First-principles data

Within r2SCAN+rVV10, a 5-layer stack of MoS2 in AbA BcB AbA BcB CbC stacking (sites lettered from the bottom, anions in capitals) (remark: not checked against measurements) is found to have an average electrostatic potential at the atoms of layer 5 relative to those of layer 4 (layers numbered from the bottom) of -8.6 mV and a transferred electron density Δn from layer 4 (lower) to layer 5 (upper) of 0.05 ×10¹² cm⁻².
Within r2SCAN+rVV10, a 5-layer stack of WS2 in AbA BcB CbC BcB CaC stacking (bottom-up stacking notation, uppercase anions) (remark: not checked against measurements) is found to have an average electrostatic potential at the atoms of layer 5 relative to those of layer 4 (layers numbered from the bottom) of -60.8 mV and a transferred electron density Δn from layer 4 (lower) to layer 5 (upper) of 1.72 ×10¹² cm⁻².
Within r2SCAN+rVV10, an 8-layer stack of BN in Ab Bc Ca Ab Bc Ca Ab Bc stacking (bottom-up stacking notation, uppercase anions) (remark: not checked against measurements) is found to have an average electrostatic potential at the atoms of layer 5 relative to those of layer 4 (layers numbered from the bottom) of 125.8 mV, a transferred electron density Δn from layer 4 (lower) to layer 5 (upper) of -3.25 ×10¹² cm⁻², an average electrostatic potential at the atoms of layer 6 relative to those of layer 5 (layers numbered from the bottom) of 125.2 mV, a transferred electron density Δn from layer 5 (lower) to layer 6 (upper) of -3.24 ×10¹² cm⁻², an average electrostatic potential at the atoms of layer 7 relative to those of layer 6 (layers numbered from the bottom) of 122.2 mV and a transferred electron density Δn from layer 6 (lower) to layer 7 (upper) of -3.21 ×10¹² cm⁻².